Calculations on Be2AsN3 (Cmc21) with PBEsol yield a hole mass (harmonic mean over directions) of 0.803 m_e, a shear modulus (Hill average) of 153.4 GPa, a Young's modulus (Hill average) of 365.8 GPa, a Poisson's ratio (Hill average) of 0.192 and a longitudinal speed of sound in a polycrystal of 9.635 km/s.

Calculations on Na2LiGaI4 (sodium lithium gallium iodide) (I4/mmm, #139) with PBEsol yield a hole mass (harmonic mean over directions) of 0.268 m_e, a shear modulus (Hill average) of 10.16 GPa, a Young's modulus (Hill average) of 25.90 GPa, an elastic constant C11 of 42.29 GPa, an elastic constant C12 of 6.04 GPa and an elastic constant C13 of 8.10 GPa.

With r²SCAN+D4, we obtain for Ba2ZnF6 (P-3m1) (remark: doubtful) a hole mass (harmonic mean over directions) of 3.505 m_e.

Calculations on Y2Sc2InN5 (yttrium scandium indium nitride) (R3m, #160) with r²SCAN yield a hole mass (harmonic mean over directions) of 0.434 m_e.

Calculations on MnRb2GeS4 (I-42m, #121) with r²SCAN (remark: doubtful) yield a hole mass (harmonic mean over directions) of 5.603 m_e.

Calculations on AgZnAsO4 (Cmcm, #63) with MS-B86bl (remark: doubtful) yield a hole mass (harmonic mean over directions) of 3.058 m_e.

Calculations on Mg2CdZnTe4 (magnesium cadmium zinc telluride) (P-4m2, #115) with PBEsol yield a hole mass (harmonic mean over directions) of 0.293 m_e, a shear modulus (Hill average) of 14.34 GPa, a Young's modulus (Hill average) of 38.51 GPa, an elastic constant C11 of 64.61 GPa and an elastic constant C12 of 22.71 GPa.

Calculations on SrGe2S3 (P-3m1, #164) with r²SCAN yield a hole mass (harmonic mean over directions) of 0.263 m_e.

Calculations on Sr2CaSbCl3 (P4/mmm) with PBEsol yield a hole mass (harmonic mean over directions) of 0.317 m_e, a shear modulus (Hill average) of 19.82 GPa, a Young's modulus (Hill average) of 49.15 GPa, an elastic constant C11 of 71.97 GPa, an elastic constant C12 of 7.54 GPa and an elastic constant C13 of 8.98 GPa.

With EV93, we obtain for CdHgZn2Se4 (cadmium mercury zinc selenide) (R3m, #160) a hole mass (harmonic mean over directions) of 0.262 m_e.

With rVV10, we obtain for LaClBrI (R3m, #160) a hole mass (harmonic mean over directions) of 0.692 m_e, a shear modulus (Hill average) of 4.24 GPa, a Young's modulus (Hill average) of 12.06 GPa, an elastic constant C11 of 56.15 GPa and an elastic constant C12 of 54.60 GPa.

With r²SCAN, we obtain for FrMnCl3 (francium manganese chloride) (P6_3/mmc, #194) (remark: not the ground state; doubtful) a hole mass (harmonic mean over directions) of 1.953 m_e.

Calculations on BiCuHfS4 (Imma) with GAM yield a hole mass (harmonic mean over directions) of 0.514 m_e.

Calculations on Ag3TiF7 (R3m) with r²SCAN+rVV10 (remark: doubtful) yield a hole mass (harmonic mean over directions) of 3.571 m_e.

Calculations on BaSr2O3 (barium strontium oxide) (Cmcm, #63) with r²SCAN+D3(BJ) (remark: doubtful) yield a hole mass (harmonic mean over directions) of 0.877 m_e.

Calculations on HfBaAs2O8 (C2/m, #12) with PBEsol (remark: doubtful) yield a hole mass (harmonic mean over directions) of 3.587 m_e.

Calculations on RbLaAu2Br6 (R3) with r²SCAN (remark: doubtful) yield a hole mass (harmonic mean over directions) of 0.872 m_e.

With r²SCAN+SOC, we obtain for InScCu2S3Te (P1, #1) a hole mass (harmonic mean over directions) of 0.539 m_e.

Calculations on OsSi4As4 (P1, #1) with PBEsol yield a hole mass (harmonic mean over directions) of 0.903 m_e, a shear modulus (Hill average) of 75.47 GPa, a Young's modulus (Hill average) of 185.4 GPa, a Poisson's ratio (Hill average) of 0.228 and a longitudinal speed of sound in a polycrystal of 5.997 km/s.

Calculations on Rb2FrI2Br (Cm, #8) with PBEsol (remark: doubtful) yield a hole mass (harmonic mean over directions) of 1.464 m_e.

Calculations on SnCdLi2Te3Se (Cm, #8) with mBJ (remark: doubtful) yield a hole mass (harmonic mean over directions) of 0.528 m_e.

With r²SCAN, we obtain for BiGaO3 (Cm) a hole mass (harmonic mean over directions) of 0.962 m_e.

Calculations on Au3Li3H4F2 (Cm, #8) with r²SCAN (remark: doubtful) yield a hole mass (harmonic mean over directions) of 0.243 m_e.

Calculations on PdSiS3 (C2/m, #12) with r²SCAN+rVV10 yield a hole mass (harmonic mean over directions) of 1.377 m_e and a highest zone-centre vibration of the computed cell of 569.8 cm⁻¹.